Calculations on CdZn2S3 [I-4m2] (+1.5% biaxial strain in the (001) plane) with LDA yield an average volume per atom of 20.7 A^3/atom.